[r²SCAN+rVV10] hydroxylated α-cristobalite SiO₂(101) (single silanols, 4.9 OH/nm²), band of the antisymmetric Si-O stretch of O bonded to Mg and two Si (mixed with the bend of OH bonded to Si; 2 modes per cell) at the reacting site before the step Mg-O-H* + Hf(NMe2)4 → Mg-O-Hf(NMe2)3* + HNMe2 (earlier: MgCp2 binds at O-H and loses Cp as CpH, then H2O replaces the grafted group's Cp with OH, releasing CpH), cell area 1.6 nm² (remark: other bonds also changed, which the equation doesn't show): mean length of the stretching bonds = 1.658 Å, Cartesian force constant between the bond's two atoms (along the bond) = 19.6 eV/Å², share of the named motion in the band = 37 %
[r²SCAN+rVV10] NH₂/H-terminated AlN(101̄0) (one NH₂ on each surface Al, one H on each surface N), band of the antisymmetric N-H stretch of NH2 bonded to Hf (2 modes per cell) at the reacting site after the step N-H* + N-Hf(NH2)3* → (N)2Hf(NH2)2* + NH3 (earlier: HfCl4 binds at N-H and loses Cl as HCl, then NH3 replaces the grafted group's Cl with NH2, releasing HCl (three times)), cell area 0.9 nm² (remark: the product may have lower forms): mean length of the stretching bonds = 1.014 Å, Cartesian force constant between the bond's two atoms (along the bond) = 41.2 eV/Å²
[PBEsol] pristine Si(100) in the p(2×2) asymmetric-dimer structure, band of the symmetric N-C stretch of CH3 bonded to N (the lower in wavenumber of 2 such; one mode per cell) at the reacting site after the step HfCp(NMe2)3 → Hf(C5H5)(NMe2)2* + NMe2*, cell area 1.2 nm² (remark: the product may have lower forms): mean length of the stretching bonds = 1.473 Å
[rev-vdW-DF2] H-passivated Ge(100)-2×1 surface made up of H–Ge–Ge–H dimers, band of the C-C stretch of CH3 bonded to C (mixed with the rock of CH3 bonded to C; N-C stretch of CH2 bonded to C and N; the lower in wavenumber of 2 such; 3 modes per cell) at the reacting site after the step Ge-H* + Hf(NEtMe)4 → Ge-Hf(NEtMe)3* + HNEtMe, cell area 1.3 nm² (remark: the product may have lower forms): mean length of the stretching bonds = 1.526 Å
[r²SCAN+rVV10] Mo(110) (clean), band of the C-C stretch of CH bonded to two C and Co (the lower in wavenumber of 2 such; one mode per cell) at the reacting site after the step CoCp(CO)2 → Co(C5H5)(CO)* + CO*, cell area 1.1 nm² (remark: the product may have lower forms): mean length of the stretching bonds = 1.427 Å, Cartesian force constant between the bond's two atoms (along the bond) = 27.5 eV/Å², share of the named motion in the band = 78 %
[r²SCAN+rVV10] amorphous InGaZnO4 with 6.9 OH per nm², band of the Ga-O stretch of OH bonded to Ga (the lower in wavenumber of 2 such; one mode per cell) at the reacting site before the step O-H* + SiMe3(NMe2) → O-SiMe3* + HNMe2, 1.2 nm² cell (remark: one small patch, and a learned potential made the glass): mean length of the stretching bonds = 1.824 Å, Cartesian force constant between the bond's two atoms (along the bond) = 16.5 eV/Å²
[r²SCAN+rVV10] bare Ru(0001), band of the C-C stretch of CH3 bonded to C (one mode per cell) at the reacting site before the step Et* → CH2=CH2* + H* (earlier: Et is adsorbed alone), 1.0 nm² cell: mean length of the stretching bonds = 1.536 Å, Cartesian force constant between the bond's two atoms (along the bond) = 15.5 eV/Å²
[rev-vdW-DF2] hydroxylated (0001) surface of α-Al₂O₃ at a bridging OH coverage of 15.3 nm⁻², band of the symmetric Si-C stretch of CH3 bonded to Si (one mode per cell) at the reacting site before the step O-SiMe3* + AlMe3 → O-AlMe2* + SiMe4 (earlier: SiMe3(NMe2) binds at O-H and loses NMe2 as HNMe2), cell area 1.4 nm²: mean length of the stretching bonds = 1.894 Å
[rev-vdW-DF2] β-Si₃N₄(0001) covered with NH₂ (6.0 nm⁻²) and NH (6.0 nm⁻²), band of the Si-N stretch of NH2 bonded to Si (mixed with the rock of CH3 bonded to Si; one mode per cell) at the reacting site after the step N-H* + SiMe3Cl → N-SiMe3* + HCl, cell area 1.5 nm² (remark: the product may have lower forms): mean length of the stretching bonds = 1.735 Å
[rev-vdW-DF2] hydroxylated (1̄11) surface of monoclinic HfO₂ with 2.3 terminal OH/nm² and 2.3 bridging OH/nm², band of the symmetric C-H stretch of CH3 bonded to In (2 modes per cell) at the reacting site after the step O-H* + InMe3 → O-InMe2* + CH4, cell area 1.3 nm² (remark: the product may have lower forms): mean length of the stretching bonds = 1.101 Å